Calculations on Sc5Mg2Fe2 [Cmce] with r²SCAN yield a scandium 3d density of states at the Fermi energy per eV per scandium atom of 0.78 and an iron 3d density of states at the Fermi energy per eV per iron atom of 0.40.
With r2SCAN+U, we obtain for Sr2CuRuO6 [I4/m] a strontium 4d density of states at the Fermi energy per eV per strontium atom of 0.071, a copper 3d density of states at the Fermi energy per eV per copper atom of 0.10, a ruthenium 4d density of states at the Fermi energy per eV per ruthenium atom of 1.72 and an oxygen 2p density of states at the Fermi energy per eV per oxygen atom of 0.44.
With r2SCAN+rVV10, we obtain for SrLa5P6 [C2/m] a reflectance at 450 nm of 26 %, a reflectance at 550 nm of 27 %, a reflectance at 633 nm of 28 % and a reflectance at 650 nm of 28 %.
With r²SCAN, we obtain for Cs3Sb2N3O9F6 [C2/c] a computed lowest direct energy gap with spin–orbit effects of 3.70 eV.